r2SCAN+rVV10 predicts that a free-standing (101) film of 8 cation layers cut from polar orthorhombic (Pca21) ZrO2 (polar axis c, with 1 × (O added as a peroxide) on each face per 37 Å² cell) (remark: not checked against measurements; only metastable; rough) has a triplet–singlet energy difference (positive when the singlet is lower) of 3.4 eV.